r²SCAN+rVV10 run on (0001)-oriented β-Si3N4 with surface concentrations of 6.0 × 10¹⁴ NH2/cm² and 6.0 × 10¹⁴ NH/cm², Cl atom (bonded to B; accepting an H bond from N; one of 3 alike) of intact adsorbed BCl3, adsorbed at an areal density of 0.67/nm² finished: interatomic distance between bonded Cl and B atoms = 1.86 Å, hydrogen-bond distance to the H of the donor N–H group = 2.54 Å, perpendicular height above the outermost heavy atom of the adsorbate-free substrate = 2.1 Å